ordered Hg₀.₅Zn₀.₅Se₀.₅Te₀.₅ (P2, No. 3), under biaxial strain of +1.5% in the (001) plane
functional: MACE-MPA-0 (machine-learned potential)
volume: 28 Å³/atom

SnVS₄ (P3̄m1, No. 164), uniaxial strain ∥ [11̄00]: +1%
functional: PBE+D3(BJ)
volume: 20 Å³/atom

ZrSiC2 (P3m1), P3m1 order with 12% unlike pairs
functional: DFT-PBEsol
formation energy: -0.1 eV/atom

Mo2PtAg (Pmm2)
functional: EAM (force field)
lowest optical phonon at the zone centre (negative if imaginary): 52.79 cm⁻¹